bare Cu(111), ordered monolayer of the phosphonic acid C2H7O3P (R-PO(OH)2 → RPO3H* + ½ H2, R = ethyl), 3.64 molecules per nm², 1 per cell
functional: optB88-vdW on rev-vdW-DF2 geometries
remark: this kind of calculation missed its lab check; such changes were mostly too negative; noisy by about 0.05 eV
work function change upon coating: -0.97 eV

bare Cu2O(111), ordered monolayer of the thiol C11H25NS (R-SH → RS* + H*, R = 11-aminoundecyl, H* on a surface anion), 4.84 molecules per nm², 3 per cell
functional: BEEF-vdW on rev-vdW-DF2 geometries
remark: this kind of calculation missed its lab check; such changes were mostly too negative; a non-stoichiometric surface may be more stable; the molecules pull a cation off the surface, and may etch it
ΔΦ (vacuum level shift, no band bending): -1.49 eV

pristine α-Al₂O₃(0001), ordered monolayer of the phosphonic acid C18H39O3P (R-PO(OH)2 → RPO3H* + H*, R = octadecyl, H* on a surface anion), grafting density 2.56 molecules/nm², 1 per simulation cell
functional: BEEF-vdW on rev-vdW-DF2 geometries
remark: this kind of calculation missed its lab check; such changes were mostly too negative; protons moved, so the layer isn't quite the equation's product; includes a rearrangement of the surface
ΔΦ (vacuum level shift, no band bending): -0.24 eV

bare Mo(110) surface, ordered monolayer of the amine C10H6F17N (R-NH2 → RNH2*, R = 1H,1H,2H,2H-perfluorodecyl), grafting density 2.38 molecules/nm², 1 per simulation cell
functional: rev-vdW-DF2
remark: this kind of calculation missed its lab check; such changes were mostly too negative
work function change upon coating: -1.08 eV

pristine anatase TiO₂(101), ordered monolayer of the thiol C8H18S (R-SH → RS* + H*, R = octyl, H* on a surface anion), grafting density 5.17 molecules/nm², 2 per simulation cell
functional: optB88-vdW on rev-vdW-DF2 geometries
remark: this kind of calculation missed its lab check; such changes were mostly too negative; protons moved, so the layer isn't quite the equation's product
ΔΦ (vacuum level shift, no band bending): -1.34 eV

bare W(110) surface, ordered monolayer of the carboxylic acid C11H5F17O2 (R-COOH → RCOO* + ½ H2, R = 1H,1H,2H,2H-perfluorodecyl), grafting density 2.36 molecules/nm², 1 per simulation cell
functional: optB88-vdW on rev-vdW-DF2 geometries
remark: this kind of calculation missed its lab check; such changes were mostly too negative; noisy by about 0.05 eV
work function change upon coating: -1.35 eV

ZrO₂(1̄11) (monoclinic, clean surface), ordered monolayer of the phosphonic acid C10H6F17O3P (R-PO(OH)2 → RPO3H* + H*, R = 1H,1H,2H,2H-perfluorodecyl, H* on a surface anion), grafting density 2.25 molecules/nm², 1 per simulation cell
functional: r2SCAN+rVV10 on rev-vdW-DF2 geometries
remark: this kind of calculation missed its lab check; such changes were mostly too negative; protons moved, so the layer isn't quite the equation's product
ΔΦ (vacuum level shift, no band bending): 0.24 eV

bare Co(0001) surface, ordered monolayer of the sulfonic acid C12H26O3S (R-SO3H → RSO3* + ½ H2, R = dodecyl), grafting density 3.17 molecules/nm², 1 per simulation cell
functional: optB88-vdW on rev-vdW-DF2 geometries
remark: this kind of calculation missed its lab check; such changes were mostly too negative; noisy by about 0.05 eV
work function change upon coating: -0.07 eV